Simulation summary

Task: estimate the r2SCAN molecular dynamics result for one impact of a neutral 25 eV Ar atom on Si(100)-(2×1), with one H on each dimer atom, after adding 5.1 HF per nm² (incident along the normal, on a line that passes 1.55 Å from F 0.4 Å above the top and 1.44 Å from Si 0.5 Å below the top, slab at 0 K) (remark: not checked against measurements; one trajectory, not a mean).
Answer: Ar kinetic energy after reflection 2.15 eV, fraction of incident energy retained by the reflected Ar 8.6 %, off-normal exit angle of the reflected Ar projectile 12 ° and scattering angle θ of reflected argon (from the direction of incidence) 168 °